Simulation summary

(1 1 0) Sr₂OTe surface (space group Cmcm), 12.2 Å thick film by DFT-PBEsol => electron affinity 2.60 eV
Ge2Sb4STe7 (space group Pm), sheet, 1 layer by DFT (r2SCAN) (remark: doubtful) => electron affinity 4.95 eV
(0 1 0) RaMg₂S₃ surface (space group Immm), 7.8 Å thick film by HLE16 => electron affinity 2.52 eV
As₂OS₂ (space group P1), 2D sheet, 2 ML by r²SCAN+D3(BJ) => electron affinity 3.91 eV
perovskite LuGaO3 (space group Pnma), (100) surface, 8.3 Å film by DFT (r2SCAN) => electron affinity 3.43 eV
(0 1 0) Hg₂Zn₂STe₃ surface (space group Cm), 8.7 Å thick film by DFT (r2SCAN) => electron affinity 4.07 eV
(0 1 0) Ag₂SiTe₃ surface (space group Cc), 13.3 Å thick film by MS0 => electron affinity 4.43 eV
NaMoF6 (space group Fm-3m), (001) surface, 4.2 Å film by DFT-PBEsol => electron affinity 5.13 eV